chalcopyrite AgAlTe2 was studied in MN12-SX, where its calculated band gap equals 2.14 eV. In experiments on it, the band gap is 2.27 eV (chalcopyrite, 300 K).
CuNi3Pt4 (P4/mmm) (external pressure of 10 GPa) was studied in HSE06 hybrid DFT, where its calculated band gap equals 0.00 eV.
Within HSE06 hybrid DFT, Mg4MnCd3S4Te4 (Cm) (+4.5% uniaxial strain along [010], other dimensions held) is found to have a calculated band gap of 2.19 eV.
Within r2SCAN meta-GGA, Co2FeHf3 (P-3m1) ([11-20], [1-100] shear strain component = +6.75%) is found to have a calculated band gap of 0.00 eV.
Within r2SCANh, BaP10Si7 (P1) is found to have a calculated band gap of 1.46 eV.
OPRuY (P4/nmm) (+1% isotropic strain within the (001) plane) was studied in HISS, where its calculated band gap equals 0.00 eV.
Ca2HfTiO6 (I4/m) (at 6 GPa) was studied in PBE0, where its calculated band gap equals 5.42 eV.
Ir3P2 (P-4m2) was studied in HSEsol+SOC, where its calculated band gap equals 0.00 eV.